Calculated properties

initially bare Ru(0001), then modified (added Cl: 5.3 per nm²), recoil ejection of Cl from the surface, kick along the outward normal to the Cl atom, which has 3 Cl-Ru bonds to the surface and is outermost, 0.76 nm² cell at 0 K by r²SCAN → mean length of its Cl-Ru bonds to the surface (before the kick) 2.49 Å, Bader effective charge of the struck chlorine atom before momentum transfer -0.46 e, mean Bader charge on the bonded Ru neighbors before the kick 0.11 e